Calculated properties

GaAlBr4 (I41/a) by r2SCAN+D4 → net magnetic moment 0.00 μB/atom
Br3LiMg (R-3) by r2SCAN+rVV10 → formation energy -1.70 eV/atom